Computed values

We ran r²SCAN on HSE06 geometries on Zn at the Al position next to an Al vacancy defect in wurtzite aluminium nitride (space group P6₃mc) (charge -1, spin 3/2, about Cs symmetry, nucleus: N with 3 Al at 1.86 to 1.89 Å, 3.49 Å from the atom with the most spin, mean of 2 alike) and found that its quadrupole coupling eQVzz/h of ¹⁴N is 4.85 MHz and its net spin on the atom (in its Voronoi cell) is 0.729 electrons.